{"formula": "ZnBeTe2", "sg": "#26", "case": "(120) facet", "xc": "r²SCAN", "surface energy [J/m²]": 0.3}
{"formula": "zirconium monosilicide (ZrSi)", "sg": "#14", "case": "non-spin-polarized", "experiment": "ZrSi (phase not stated): formation enthalpy = -155 kJ/mol (298 K)", "xc": "r²SCAN", "E_f [eV per atom]": -0.7}
{"formula": "Yb6Nb34C39", "sg": "#87", "xc": "r²SCAN", "shear modulus of elasticity [GPa]": 191, "modulus of elasticity in tension [GPa]": 465}
{"formula": "Ag2GeSe2S", "sg": "#36", "xc": "HSE06", "calculated lowest direct bandgap [eV]": 1.35, "calculated band gap in the presence of spin-orbit coupling [eV]": 1.05}
{"formula": "LiNi16IrO18", "sg": "#8", "xc": "r2SCAN+U", "volume per atom [A^3/atom]": 9}
{"formula": "Ho5Tm3Ir2In2", "sg": "#216", "xc": "r²SCAN", "remark": "4f moments left out", "magnetic moment [μB per atom]": 0.0}
{"formula": "TaOsIr2", "sg": "Cmcm", "xc": "r2SCAN, from the Fermi surface", "average unscreened plasma frequency [eV]": 4.56}
{"formula": "LaNiBH", "sg": "#129", "xc": "r²SCAN", "volume per atom [A^3/atom]": 14}
{"formula": "AgZnGaTe3", "sg": "Cm", "xc": "r2SCAN+rVV10", "E_f [eV per atom]": -0.4}
{"formula": "PbBiCu3O4", "sg": "#13", "xc": "HSE06", "volume per atom [A^3/atom]": 17}
{"formula": "HfTiN", "sg": "#31", "xc": "r²SCAN", "bulk modulus K [GPa]": 202}
{"formula": "Na4LiCu5O6F2", "sg": "P21/m", "xc": "r²SCAN", "E_f [eV per atom]": -1.5}